Simulation summary

RPBE run on trigonal PdTe2 (P-3m1), +1.2% biaxial strain in the (0001) plane finished: computed band gap = 0.00 eV; vs observed: unstrained PdTe2 (C6, P-3m1): band gap 0 eV (a metal, no gap)